Simulation summary

| Compound | Symmetry | System | Method | Mean density of states in a window of roughly ±0.2 eV centred on E$_{F}$ [states/eV per atom] |
|---|---|---|---|---|
| Pd$_{2}$W (100) surface | Immm | 5.5 Å thick layer | DFT (LDA) | 0.547 |